compound; space group; functional; a-axis length [Å]; c [Å]; ρ_calc [g/cc]; mean NN distance [Å]
tetragonal InAg2AsTe4; #82; HSE06; 6.527; 12.79; 5.583; 2.802